Calculations on the reaction Ru(C6H6)(tmm)* → Ru(C6H6)* + tmm* on Ru(0001) precovered with 3.1 tmm per nm² (1.59 nm² cell, tmm: trimethylenemethane) with optB88-vdW//rev-vdW-DF2 (remark: the same calculation in rev-vdW-DF2 missed its lab check on clean surfaces' barriers; the clean surface's value is doubtful; only an estimate, as no saddle converged; it binds differently on the clean surface) yield an energy of the transition state less that on the clean surface, both relative to the gas of 5.61 eV.